Ga DB (As_2O back-bonded) near Al₂O₃/In₀.₅Ga₀.₅As(001) with cation termination, 0.5 Å into the In0.5Ga0.5As from interface 2, the lower cation-terminated (001) face of In0.5Ga0.5As against Al2O3, total charge 0, reaction: Ga-H + NH3 → Ga-NH2 + H2 | r²SCAN (remark: one path at one site in one model; not checked against measurements) | relative energy of the initial configuration (zero: neutral passivated defect alone + gaseous NH₃): -0.30 eV | transition-state energy relative to the isolated neutral passivated site and gas-phase NH₃: 1.12 eV | energy of the final configuration relative to an isolated uncharged passivated centre and one NH₃ molecule in vacuum: -0.08 eV